At the DFT (LDA) level, the (100) surface of CsGaP [Immm] (3.8 Å film) (remark: doubtful: it includes the strain energy of another functional's geometry) shows a surface energy of 0.55 J/m2.

At the DFT (LDA) level, In2AlAs3(10-10) [P-3m1, no. 164] (16.9 Å thin film) (remark: doubtful: it includes the strain energy of another functional's geometry) shows a surface energy of 0.84 J/m2.

As measured, Ni (Fm-3m) has a mean surface energy of 1.9 J/m² (at high temperature, weighted wire creep). According to DFT (LDA), hcp Ni(11-20) [P63/mmc, no. 194] (3.7 Å thin film) (remark: doubtful: it includes the strain energy of another functional's geometry) has a surface energy of 2.85 J/m2.

At the PET-OMAD-S (machine-learned potential) level, LaPtBN(100) [P4/nmm, no. 129] (7.6 Å thin film) shows a surface energy of 1.35 J/m2.

According to SevenNet-0 (machine-learned potential), ZrCoBC(100) [P4/nmm, no. 129] (6.7 Å thin film) has a surface energy of 2.29 J/m2.

According to rigid-ion Morse (force field), Zn2SiO4(100) [I-42m, no. 121] (11.8 Å thin film) has a surface energy of 1.24 J/m2.

According to SevenNet-l3i5 (machine-learned potential), Nb2CoNi3(10-10) [P63/mmc, no. 194] (12.3 Å thin film) has a surface energy of 1.76 J/m2.

According to DFT-HSE06, ordered TaW0.5Mo0.5C2(11-20) [P3m1, no. 156] (4.4 Å thin film) (remark: doubtful: it includes the strain energy of another functional's geometry) has a surface energy of 3.38 J/m2.

According to DFT-PBEsol, the (010) surface of CaHOAt [C2/m] (6.2 Å film) has a surface energy of 0.36 J/m2.

At the PET-MAD-S 1.6 (machine-learned potential) level, CaRuAsF(100) [P4/nmm, no. 129] (12.1 Å thin film) shows a surface energy of 1.35 J/m2.

At the DFT-r2SCAN level, Co3PtNi2(11-20) [P3m1, no. 156] (7.7 Å thin film) shows a surface energy of 2.11 J/m2.

At the HISS level, GaAl2P3(110) [C2221, no. 20] (15.5 Å thin film) (remark: doubtful: it includes the strain energy of another functional's geometry) shows a surface energy of 1.81 J/m2.

At the PET-OMat-S (machine-learned potential) level, the (110) surface of MoCu4 [I4/mmm] (3.6 Å film) shows a surface energy of 1.73 J/m2.

At the DFT-r2SCAN level, the (010) surface of YSc2Hf3N6 [C2/m] (4.8 Å film) shows a surface energy of 3.31 J/m2.

According to DFT-r2SCAN, SiS2(100) [Pna21, no. 33] (11.7 Å thin film) has a surface energy of 0.71 J/m2.

At the DFT-HSE06 level, V10Mo(001) [C2/m, no. 12] (16.8 Å thin film) (remark: doubtful: it includes the strain energy of another functional's geometry) shows a surface energy of 3.07 J/m2.

According to BLYP, Ti2Rh6B(111) [Fm-3m, no. 225] (4.5 Å thin film) (remark: doubtful: it includes the strain energy of another functional's geometry) has a surface energy of 1.75 J/m2.

At the MS-PBEl level, Ba2CuO3(100) [Immm, no. 71] (9.4 Å thin film) (remark: doubtful: it includes the strain energy of another functional's geometry) shows a surface energy of 1.09 J/m2.

At the DFT-r2SCAN level, URuB4(010) [Cmmm, no. 65] (9.3 Å thin film) shows a surface energy of 2.89 J/m2.

At the r2SCAN+SOC level, Ba2MgAs2(100) [Cmc21, no. 36] (6.8 Å thin film) (remark: doubtful: it includes the strain energy of another functional's geometry) shows a surface energy of 0.87 J/m2.

At the BEEF-vdW level, Zr3In2Al(110) [P4/mmm, no. 123] (6.5 Å thin film) (remark: doubtful: it includes the strain energy of another functional's geometry) shows a surface energy of 1.40 J/m2.

According to DFT-PBEsol, the (11-20) surface of YCu3P2 [P-3m1] (7.9 Å film) has a surface energy of 1.10 J/m2.

According to EAM (force field), Au6CuAl2(001) [Fmmm, no. 69] (6.2 Å thin film) has a surface energy of 0.98 J/m2.

According to DFT-PBEsol, TiV2Ir(110) [Ama2, no. 40] (5.9 Å thin film) has a surface energy of 3.13 J/m2.